Calculated properties

compound	symmetry	method	calculated band gap E$_g$ [eV]
tin(II) tetraborate	Pmn2$_1$, no. 31	HSE06	4.8